Computed values

DFT-HSE06 predicts that C_O with added H near the a-Al2O3/a-In3GaZn2O8 interface (2.3 Å into the amorphous In3GaZn2O8 from interface 1) (remark: one site in one model; shallow levels aren't counted; the passivant doesn't stay bonded at the defect; includes a wider rearrangement of the stack; its depth differs with its charge) has a stable charge state q for any EF in the a-In3GaZn2O8 gap of 7 e.
HISS gives interstitial zinc near the interface between amorphous HfO2 and the underlying amorphous In3GaZn2O8 (2.7 Å into the amorphous In3GaZn2O8 from interface 2, bonded to 4 O at charge +2) (remark: one site in one model; shallow levels aren't counted) a stable charge state q for any EF in the a-In3GaZn2O8 gap of 2 e.